First-principles data

| Formula | Space group | Functional | Reflectance (450 nm) [%] | Reflectance (550 nm) [%] | Reflectance (633 nm) [%] | Reflectance (650 nm) [%] |
|---|---|---|---|---|---|---|
| hexagonal ScNi<sub>3</sub>Ge<sub>2</sub> | P6<sub>3</sub>/mmc | r2SCAN | 47 | 47 | 53 | 55 |
| orthorhombic ScMoAl | Amm2 | r2SCAN | 57 | 58 | 58 | 59 |
| Ta2WRh | P4/mmm | r2SCAN | 57 | 62 | 62 | 61 |
| orthorhombic Hf<sub>3</sub>SiN | Cmcm | r2SCAN | 43 | 48 | 49 | 50 |
| hexagonal Zn<sub>5</sub>Bi | P6/mmm | r2SCAN | 83 | 84 | 80 | 80 |
| half-Heusler ErAuPb | - | r2SCAN | 54 | 57 | 57 | 57 |
| orthorhombic Mg<sub>5</sub>AgIn<sub>2</sub> | Imm2 | r2SCAN | 83 | 83 | 84 | 84 |
| Y4Au9Al13 | P-6m2 | r2SCAN | 51 | 48 | 52 | 53 |
| LaSi10 | P63/mmc | r2SCAN | 65 | 68 | 67 | 67 |
| rhombohedral LaMgPd<sub>4</sub>Sb<sub>2</sub> | R-3m | r2SCAN | 39 | 41 | 52 | 54 |
| Y3Ru2Ga | P4/mmm | r2SCAN | 45 | 44 | 53 | 54 |
| rhombohedral Sc<sub>4</sub>Pd<sub>3</sub>Au | R-3m | r2SCAN | 21 | 37 | 60 | 62 |
| trigonal Y<sub>2</sub>MgZn<sub>3</sub> | P-3m1 | r2SCAN | 53 | 52 | 53 | 52 |
| hafnium zirconium silver nitride HfZr₂AgN | P4/mmm | r2SCAN | 51 | 49 | 52 | 52 |
| orthorhombic Ni<sub>2</sub>ZrSi | Cmcm | r2SCAN | 51 | 54 | 56 | 56 |
| tetragonal Hf<sub>2</sub>Ru<sub>5</sub>InB<sub>2</sub> | P4/mbm | r2SCAN | 48 | 46 | 45 | 44 |
| Ti6ZnTe2 | P-62m | r2SCAN | 54 | 52 | 55 | 55 |
| rhombohedral Au<sub>4</sub>SnP<sub>10</sub> | R3m | r2SCAN | 45 | 46 | 43 | 41 |
| orthorhombic V<sub>12</sub>IrSi<sub>3</sub> | Pmmm | r2SCAN | 60 | 62 | 64 | 64 |
| monoclinic NiCo<sub>3</sub>Se<sub>8</sub> | C2/m | r2SCAN+rVV10 | 51 | 50 | 50 | 51 |
| rhombohedral SrLa<sub>2</sub>Ag<sub>2</sub>Al<sub>7</sub> | R-3m | r2SCAN | 60 | 62 | 62 | 62 |
| platinum vanadium selenide PtVSe₅ | Cmcm | r2SCAN+rVV10 | 47 | 45 | 44 | 45 |
| monoclinic Y<sub>3</sub>RhGe<sub>3</sub> | C2/m | r2SCAN | 44 | 43 | 41 | 41 |
| orthorhombic Fe<sub>2</sub>Ni<sub>3</sub>Rh | Cmmm | r2SCAN | 64 | 65 | 65 | 65 |